Calculated properties

| Crystal | Space group | System | Theory | Result |
|---|---|---|---|---|
| trigonal NbTi2Si3C6 | P3m1, trigonal | - | DFT-LDA | density of states N(E) averaged over approximately E_F ± 0.4 eV 0.248 states/eV per atom |
| Ta2WSi3C6 | P3m1 | - | DFT (PBEsol) | density of states N(E) averaged over approximately E_F ± 0.4 eV 0.261 states/eV per atom |
| Ruddlesden-Popper Ba2ZrO4 | I4/mmm, tetragonal | +4.5% shear, axes [001] and [100] | DFT-LDA | total energy per atom referenced to zero strain 4.998 meV atom⁻¹; shearing stress (τ) 2.190 GPa |
| monoclinic La4SbP2Te | P2/m, monoclinic | - | DFT (PBEsol) | formation energy from the elements -1.54 eV per atom |
| trigonal Nb-W compound Nb2W7 | P-3m1, trigonal | - | PBEsol+DMFT | long-time d-shell moment in the paramagnet (maximum over sites) 0.055 μ_B; max. d-shell μ_inst 1.696 μ_B; mass enhancement m*/m 1.018 |
| cubic Ti-Ag-Au compound Ti6AgAu | Pm-3, cubic | - | SG4 | calculated band gap 0.00 eV |
| orthorhombic Ir-Cu-Al compound IrCuAl2 | Cmme, orthorhombic | pressure: 6 GPa | HSE06 hybrid DFT | atomic volume 12.9 Å3/atom |
| orthorhombic La2Y4Au4ZnAgIn6 | Imm2, orthorhombic | - | SevenNet-l3i5 (machine-learned potential) | formation energy from the elements -0.68 eV per atom |